Simulation summary

[transition-state theory on r²SCAN+rVV10] clean (110) surface of tungsten, H2 adsorbed on a full inhibitor layer of trimethoxy(propyl)silane (bound by Si(nPr)(OMe)3 → SiC5H13O2* + CH2O* + ½ H2; 2.0 per nm²), supercell area of 1.48 nm² (remark: this method missed its lab check on layers' densities and losses; the reference surface relaxed to a lower form): log10 of the prefactor of molecular desorption in s⁻¹ (250 °C) = 11.6, log10 of the rate constant of molecular desorption in s⁻¹ (150 °C) = 12.1, log10 of the rate constant of molecular desorption in s⁻¹ (250 °C) = 12.0, log10 of the rate constant of molecular desorption in s⁻¹ (350 °C) = 12.0, log10 of the rate constant of molecular desorption in s⁻¹ (450 °C) = 11.9
[HSE06 on r²SCAN geometries] amorphous InGaZnO4, In atom (bonded to 6 O; 3.37 Å from the defect) at interstitial H (charge -1; as H on metal; nearest metals Ga at 1.6 Å, In at 2.1 Å, In at 2.7 Å, Zn at 3.3 Å and In at 3.4 Å) (remark: such values missed their lab check, which had only other elements; a learned potential made the glass; usually not the lowest form at this charge): quadrupole coupling C_Q of ¹¹⁵In = 132 MHz
[LC-ωPBE-D3(BJ)/SMD//B3LYP-D4 with no outer waters and a literature proton hydration energy] reaction N2H5⁺(aq) ⇌ N2H4(aq) + H⁺(aq), ligand, in any protonation state: hydrazine (remark: the same calculation in ωB97M-V/SMD missed its lab check; the method's mean absolute error on like measurements is 3.8 log units): pKa at 25 °C = 8.4
[HSE] H interstitial in amorphous In-Zn-O (In:Zn = 1:2), average of 3 sites, each surrounded by 2 In + 1 Zn (remark: a learned potential made the glass; not checked against measurements; in r2SCAN it would probably ionise first at some sites; a larger cell would probably lower r2SCAN's barrier at some sites): lowest single-hop barrier (charge -1, H moves among the metals) = 0.51 eV
[r²SCAN-D4/SMD//B3LYP-D4] HF-assisted water attack on SiH(SiH3)2–F (molecular model of halogen-etched silicon) with Si–F bond rupture in aqueous solution, microsolvated by 3 additional H2O, c(etchant) = 1 mol/L, direct path without an adduct (remark: this method missed its lab check): Gibbs energy of the reactant complex relative to the separated reactants (25 °C) = 28.4 kJ/mol, Gibbs energy of the transition state relative to the separated reactants (Si-O forms, Si-F breaks and 5 H transfers, 25 °C) = 60.3 kJ/mol, Gibbs energy of the product complex relative to the separated reactants (25 °C) = 38.2 kJ/mol
[harmonic transition-state theory on optB88-vdW//rev-vdW-DF2] *CH3C(C)CH2 → *CH3C(C)CH + *H over Ru(10-15) (remark: the same calculation in rev-vdW-DF2 missed its lab check on barriers): log10 of the forward rate constant in s⁻¹ (200 °C) = 10.8, log10 of the forward rate constant in s⁻¹ (300 °C) = 11.3, log10 of the forward rate constant in s⁻¹ (400 °C) = 11.6, log10 of the backward rate constant in s⁻¹ (300 °C, per site at unit coverages) = 7.1
[PBEsol ΔSCF on r²SCAN+rVV10 geometries] a-SiO2 (4.1 OH/nm²), surface O atom (bonded to Si, and to Hf of the adsorbate; 0.5 Å below the adsorbate-free surface's top heavy atom; one of 3 alike) beside the adsorbed product of the step O-H* + (O)2HfCl2* → (O)3HfCl* + HCl (earlier: HfCl4 binds at O-H and loses Cl as HCl, then the grafted group loses Cl as HCl to another O-H), at a coverage of 0.69/nm² (remark: its lab check passed, but had no case like this; one small patch, and a learned potential made the glass; the surface is metastable, as it has a lower form; the product may have lower forms): core-level O 1s binding energy (from the vacuum level of the adsorbate-free surface, calibrated to one measured line) = 537.45 eV, core-level O 1s binding-energy shift (relative to the substrate's own line) = -0.71 eV
[HSE06 on r²SCAN+rVV10 geometries] Mg-Hf codoped zincblende Al0.67Sc0.33N with 2.08% and 2.08% of the cations replaced, respectively, relaxed lattice parameters and positions (zero stress), one Al30Sc16HfMgN48 SQS, no configurational averaging (remark: this method missed its lab check): computed band gap (counting any defect levels) = 3.74 eV
[transition-state theory on r²SCAN-D4//PBE0-D3(BJ)] gas-phase reaction Zr(tBu)(OMe)3 → ZrH(OMe)3 + Me2C=CH2 (remark: not checked against measurements): log10 of the high-pressure rate constant in s⁻¹ (200 °C) = -1.1, log10 of the high-pressure rate constant in s⁻¹ (300 °C) = 1.4, log10 of the high-pressure rate constant in s⁻¹ (400 °C) = 3.2
[GGA-PBEsol] clean Si(111)-2×2 with adatoms, band of the Si-Si stretch of SiH3 bonded to Si (mixed with the motion of the slab's own bonds; 2 modes per cell) at the reacting site after the step Si2H6(g) → SiH3* + SiH3* (at an adatom and the nearest rest atom (bare Si and bare Si)), simulation cell of 1.5 nm² (remark: the product may have lower forms): mean length of the stretching bonds = 2.348 Å
[transition-state theory on HSE06-D3(BJ)//r²SCAN+rVV10] a-HfO2 (6.7 OH/nm²), reaction O-H* + HfCl4 → O-HfCl3* + HCl at a full inhibitor layer of trimethoxy(phenyl)silane (bound by SiPh(OMe)3 + H* → SiC8H11O2* + CH4O; 2.5 per nm²), less one molecule per cell,, 1.19 nm² surface unit cell, gas-phase pressure of 10 Pa (remark: not checked against measurements; one patch of a glass that a learned potential made; the reference layer relaxed to a lower form; with estimated vibrations): Arrhenius activation energy of the reaction from the adsorbed state (250 °C) = 1.76 eV, log10 of the rate constant of the reaction from the adsorbed state in s⁻¹ (250 °C) = -3.8, log10 of the reverse rate constant in s⁻¹ (250 °C) = 1.1, Arrhenius activation energy of desorption of the gaseous product (250 °C) = 0.35 eV, log10 of the rate constant of desorption of the gaseous product in s⁻¹ (250 °C) = 10.9, log10 of the reaction probability per collision (250 °C) = 0.0
[ωB97M-V/C-PCM//B3LYP-D4 with no outer waters] aqueous ligand substitution [MoOF3(OH)(H2O)] + HF → [MoOF4(H2O)] + H2O (remark: not checked against measurements, and ωB97M-V/SMD's mean absolute error on binding constants is 8.1 log units): log10 of the equilibrium constant at 25 °C = 0.8